When Ge1 Si15 in P3m1 is calculated with GGA-PBEsol, the lattice constant a is 3.840 Å and the lattice constant c is 25.39 Å.
We ran PET-MAD-S 1.6 (machine-learned potential) on Zr3Ru3VSi2 in P-62m and found that its formation energy is -0.77 eV per atom.
When CsCl-type RuSi in Pm-3m is calculated with GGA-PBEsol, the volume is 12.3 Å³ per atom.
When In replacing W (In_W) (next to 6 S) in S3 Te1 W2 in P3̄m1 (25% In) is calculated with PBE+D3(BJ) (remark: doubtful), the net spin moment of the cell is 0.144 μB and the largest spin moment on one atom is 0.041 μB.